DFT results

RPBE gives Al substituting for Ru at the Σ9 (221)[1-10] symmetric tilt grain boundary in CsCl-type RuAl (1.25 solute atoms per nm²) (remark: not checked against measurements) a segregation energy from the same sort of site in bulk RuAl (negative if bound) (most stable site) of -0.72 eV.